DFT results

cubic Mg2Pb (#225) / PET-OMAD-S (machine-learned potential) (remark: without LO-TO splitting) / top optical phonon 199 cm⁻¹
orthorhombic N5Nb4Ta (#38), +2.25% biaxial strain in the (001) plane, other dimensions held / PET-OMat-S (machine-learned potential) / energy relative to the unstrained cell 26.93 meV/atom / mean in-plane stress, positive in tension 16.38 GPa